Formula  Symmetry  System  Method  Remark  Result
Al-terminated NiAl(100) surface with one Al atom at 2.9 Å depth replaced by W  -  -  BEEF-vdW on rescaled rev-vdW-DF2 geometries  the same calculation in rev-vdW-DF2 missed its lab check on pure metals  segregation energy (from the like site 5.7 Å deep, negative if this site is favored) -0.17 eV
CdSe  P6₃mc  substitutional As solute on the Se site at the (0001) deformation fault (I2), net charge -1 e  PBEsol on rescaled r2SCAN geometries (VASP)  not checked against measurements; uncertain by about 0.01 eV from the potential step across the fault  segregation energy (on the site nearest the fault plane, negative if bound, from the side of the polar fault on which the guest's energy is lower) 0.011 eV; segregation energy (on the lowest site near the fault, negative if bound, from the side of the polar fault on which the guest's energy is lower) -0.004 eV
Hf  P6₃/mmc  substitutional Ag solute on the Hf site at the (0001) deformation fault (I2)  RPBE on r2SCAN geometries  not checked against measurements  segregation energy (on the site nearest the fault plane, negative if bound) -0.239 eV
SiC  P6₃mc  interstitial lithium atom at a (0001) single Shockley fault (1SSF) with (3,1) stacking, 4H, Zhdanov sequence towards the Si face, q = +1  PBEsol on rescaled r2SCAN geometries (VASP)  not checked against measurements; uncertain by about 0.005 eV from the potential step across the fault  segregation energy (on the lowest site near the fault's middle, negative if bound, from the side of the polar fault on which the guest's energy is lower) 0.013 eV